## L10 TiGa, -1.2% biaxial strain in the (001) plane
DFT (r2SCAN) results
lowest zone-center optical phonon frequency (negative if imaginary): 204.4 cm^-1

## ordered KCl$_{0.6}$Br$_{0.4}$ (Immm)
optB88-vdW results
ΔE$_{f}$: -2.27 eV per atom

## Sn2Ge5Si (P3m1), +1.12% shear strain between [11-20] and [1-100]
DFT (PBE) results
elastic strain energy: 0.297 meV per atom
σ$_{shear}$: 0.375 GPa

## ordered GaP$_{0.2}$As$_{0.8}$ (I$\bar{4}$m2), on the lattice of Al5PAs4
DFT (PBEsol) results
computed E$_{g}$ (direct): 0.579 eV
measured: unstrained GaP0.2As0.8 (alloy, F-43m): band gap = 1.65 eV (300 K, direct, electroreflectance)